First-principles data

stannite Cu2ZnSiTe4 (I-42m), Ti substituting for Zn, 1 in 5 / DFT-r2SCAN / unit cell dimension a 6.007 Å / c-axis length 11.88 Å / average nearest-neighbor distance at the 4-coordinate dopant site 2.771 Å / atomic volume change ΔΩ/Ω_0 0.831 %
MnAlB (P2/m) / DFT-PBEsol / unit cell dimension a 2.794 Å / cell length b 2.784 Å / c-axis length 8.447 Å / crystallographic density D_x 4.752 g cm⁻³ / mean NN distance 2.049 Å / mean bond length at the Mn site for 6-fold coordination 2.103 Å
SrCu2O2 (I41/amd), Rb substituting for Sr, 1 in 6 / DFT-r2SCAN / unit cell dimension a 5.527 Å / c-axis length 9.807 Å / average nearest-neighbor distance at the 6-coordinate dopant site 2.935 Å / atomic volume change ΔΩ/Ω_0 2.628 %
paramontroseite VO2 (Pnma), H substituting for O (site 1 of 2), 1 in 16 / DFT-r2SCAN / unit cell dimension a 9.339 Å / cell length b 2.867 Å / c-axis length 4.777 Å / average nearest-neighbor distance at the 3-coordinate dopant site 2.025 Å / atomic volume change ΔΩ/Ω_0 1.015 %
Zr3TaCr8 (Cm), Y atom occupying a Zr lattice site (Y_{Zr}) (next to 12 Cr, 3 Ta and 1 Zr), 1 in 9 / DFT-r2SCAN / unit cell dimension a 8.658 Å / cell length b 5.000 Å / c-axis length 8.659 Å / average nearest-neighbor distance at the 16-coordinate dopant site 2.975 Å / atomic volume change ΔΩ/Ω_0 0.754 %
YScCu (P4/nmm) / DFT-r2SCAN / unit cell dimension a 4.494 Å / c-axis length 6.736 Å
Hf8CN5 (P1), P atom occupying a N lattice site (P_{N}) (site 4 of 5), 1 in 10 / DFT-r2SCAN / unit cell dimension a 4.595 Å / cell length b 5.642 Å / c-axis length 8.603 Å / average nearest-neighbor distance at the 6-coordinate dopant site 2.447 Å / atomic volume change ΔΩ/Ω_0 3.827 %
HfS2 (C2/m) / r2SCAN+D3(BJ) / unit cell dimension a 6.287 Å / cell length b 3.634 Å / c-axis length 12.06 Å / crystallographic density D_x 5.940 g cm⁻³ / mean NN distance 2.540 Å / mean bond length at the S site for 3-fold coordination 2.541 Å [expt.: HfS2 (P-3m1): density 6.03 g/cm³]
Hg2GeSiAs4 (I-4), Au atom occupying a Hg lattice site (Au_{Hg}) (site 1 of 2), 1 in 8 / DFT-r2SCAN / unit cell dimension a 5.947 Å / c-axis length 11.12 Å / average nearest-neighbor distance at the 4-coordinate dopant site 2.534 Å / atomic volume change ΔΩ/Ω_0 -0.867 %
ScTl2BiS4 (P2/m) / DFT-r2SCAN / unit cell dimension a 6.911 Å / cell length b 3.947 Å / c-axis length 7.768 Å
HfV3In2C2 (P3m1), Mo atom occupying a vanadium lattice site (Mo_{V}) (site 3 of 3), 1 in 12 / DFT-r2SCAN / unit cell dimension a 3.100 Å / c-axis length 13.85 Å / average nearest-neighbor distance at the 3-coordinate dopant site 2.121 Å / atomic volume change ΔΩ/Ω_0 0.706 %
VCr2AlB4 (Pmmm) / DFT-r2SCAN / unit cell dimension a 2.936 Å / cell length b 2.944 Å / c-axis length 8.064 Å
Hf2Ti2S5Se3 (Pm) / r2SCAN+D3(BJ) / unit cell dimension a 6.181 Å / cell length b 3.571 Å / c-axis length 11.87 Å
TiCuSn4 (P4/mcc), W substituting for Ti, 1 in 4 / DFT-r2SCAN / unit cell dimension a 6.806 Å / c-axis length 5.442 Å / average nearest-neighbor distance at the 10-coordinate dopant site 2.842 Å / atomic volume change ΔΩ/Ω_0 -0.318 %
orthorhombic SiP2 (Pnma), Se atom occupying a P lattice site (Se_{P}) (site 1 of 4), 1 in 32 / r2SCAN+D3(BJ) / unit cell dimension a 10.05 Å / cell length b 3.471 Å / c-axis length 14.00 Å / average nearest-neighbor distance at the 3-coordinate dopant site 2.373 Å / atomic volume change ΔΩ/Ω_0 0.289 %
Ga3BNAs3 (Cm) / DFT-r2SCAN / unit cell dimension a 12.04 Å / cell length b 3.684 Å / c-axis length 6.427 Å / crystallographic density D_x 5.414 g cm⁻³ / mean NN distance 2.041 Å / interaxial angle β in the conventional cell 99.30 deg